Q: What does PET-MAD-S 1.6 (machine-learned potential) give for zinc-blende silicon carbide (-2% uniaxial strain along [110])?
A: The ΔE vs. the undeformed cell is 5.755 meV per atom and the uniaxial stress σ (positive in tension) is -8.936 GPa.